compound; symmetry; case; method; remark; result
Zr₄GeTe₅; R3̄m; -; r²SCAN+rVV10; -; "calculated density 6.56 g/cm3; energy relative to competing phases 100 meV per atom; cohesive energy 5.00 eV per atom; N(E_F) 0.50 per eV per atom"
Nb2SnB; P63/mmc; -; r²SCAN+rVV10; -; "calculated density 8.04 g/cm3; energy relative to competing phases 34 meV per atom; cohesive energy 6.33 eV per atom; N(E_F) 0.50 per eV per atom"
BaAl₂Ti₂O₈; P3̄; -; r²SCAN; -; phonon thermal conductivity κ_ph in the direction where it is highest, from the Boltzmann equation with r2SCAN at 300 K 4.36 W m⁻¹ K⁻¹
hexagonal ZnTiO₃; -; gap: HSE06, wavelength: 589, thickness: 500; r²SCAN; -; calculated Kane energy parameter of the lowest vertical band-to-band transition 0.03 eV
CrAl₃; Pm3̄m; -; r²SCAN; -; "calculated density 3.74 g/cm3; energy relative to competing phases 35 meV per atom; cohesive energy 3.73 eV per atom; N(E_F) 0.31 per eV per atom"
La2Pd3Si; R-3m; spin-orbit: if heavy; phonons alone in r²SCAN, at 300 K; -; "ρ_ph(300 K) 53.69 μΩ-cm; r2SCAN electron mean free path at 300 K, including any spin-orbit correction 3.0 nm"
In₂GeS; I4̄2d; -; G0W0@r²SCAN (with r²SCAN's spin-orbit coupling added); -; "calculated min. direct gap (G0W0, incl. SOC) 0.49 eV; calculated difference between the direct and fundamental band gaps (G0W0+SOC) 0.00 eV"
Pd₂SbTe; P6̄m2; -; r²SCAN; -; bulk modulus 109 GPa
Sr10Sb4O3; I4/mmm; -; r²SCAN+rVV10; -; "modulus of rigidity 27 GPa; Young modulus 68 GPa"
ordered Mg₂Ge₀.₅Si₀.₅; R3̄m; temperature: 300, bands: hse06, carriers: electrons, doping: 19; phonons at Γ and the response to a field (r²SCAN+rVV10); -; "static permittivity entered in the AMSET transport calculation 19.4; effective polar optical phonon energy ħω_po 38 meV"
PtAu₂Sn₄; C2/m; -; r²SCAN+rVV10; -; bulk modulus 93 GPa
Mg3WO6; P21/c; -; MPB, on r²SCAN with the gap of HSE06; -; minimum center-to-center spacing of two waveguides at a wavelength of 633 nm 1017 nm
ScZr₂In; I4/mmm; -; r²SCAN; -; ΔH_f -0.30 eV per atom
ZnSiP2; P-4m2; (001) surface; r²SCAN; -; surface formation energy 1.00 J/m^2
BaAl(BO₃)F₂; P6̄2c; temperature: 300; HSE06; -; phonon thermal conductivity along c at 300 K from Boltzmann transport calculations with the HSE06 hybrid functional 1.73 W m⁻¹ K⁻¹
NdCoGa5; P4/mmm; -; r²SCAN; -; "modulus of rigidity 60 GPa; Young modulus 148 GPa"
TaNi₄P₂; P4₂/mnm; -; r²SCAN+rVV10; -; volume per atom 11.4 Å³/atom
Cu₆AlGe; Pmm2; -; r²SCAN; -; CIELAB a* − b* 21.7
BiCuTe2; P3m1; temperature: 300; r²SCAN+rVV10; -; "phonon thermal conductivity κ_ph in the direction where it is highest, from the Boltzmann equation with r2SCAN at 300 K 1.56 W m⁻¹ K⁻¹; isotope-pure κ_ph at T = 300 K, averaged over directions (BTE, r2SCAN) 1.45 W m⁻¹ K⁻¹; 4ph scattering rate Γ_4ph normalised by the total rate for heat-carrying modes at 300 K (BTE with r2SCAN force constants) 14.1 %; mean free path above which phonons carry half of the heat at 300 K (Boltzmann transport, r²SCAN) 38.9 nm; r2SCAN phonon thermal conductivity in the a direction at 300 K from Boltzmann transport theory 1.56 W m⁻¹ K⁻¹; r2SCAN lattice thermal conductivity κ_L in the b direction at 300 K from the phonon Boltzmann equation 1.56 W m⁻¹ K⁻¹"
Ra₂Mg(BO₃)₂; R3̄m; (0001) facet; r²SCAN; -; surface formation energy 0.36 J/m^2
CuIn2Se4; Fd-3m; -; isotropic Eliashberg theory in r²SCAN; -; r2SCAN-based critical temperature within the isotropic Migdal–Eliashberg formalism 0.0 K
olivine-type CaYGaO₄; -; -; r²SCAN; -; volume per atom 14.1 Å³/atom
Na₅VO₅; Pbcm; -; r²SCAN; -; bulk modulus 51 GPa
Li₃V(PO₄)₂; C2/m; -; r²SCAN+U; -; bulk modulus 102 GPa
Zn₂AsI; I4̄2d; -; r²SCAN; -; "calculated density 5.06 g/cm3; energy relative to competing phases -3 meV per atom; cohesive energy 2.18 eV per atom"
MgMo₂O₅; Cmcm; -; r²SCAN+U; without LO-TO splitting; top zone-centre optical mode 750 1/cm
Th2Ge; I4/mcm; (211) surface; r²SCAN; -; work function 3.44 eV
SrAl₂Se₄; Cccm; -; AMSET (on r²SCAN's bands); -; "μ_n (photodiode) 25.0 cm²/(V s); mobility μ_p of holes in the photodiode material 9.5 cm²/(V s)"
Ba₅W₂N₇; P1̄; -; TASK; -; calculated TASK lowest direct band gap minus fundamental band gap 0.00 eV
NaCrP₂S₆; P2₁/c; (101̄) facet; r²SCAN; -; surface formation energy 0.08 J/m^2
Sc₃CrO₆; R3̄; -; r²SCAN+U; -; calculated density 4.13 g/cm3
LaPtAl₄; Pmma; -; r²SCAN; -; net magnetic moment μ 0.00 μB/atom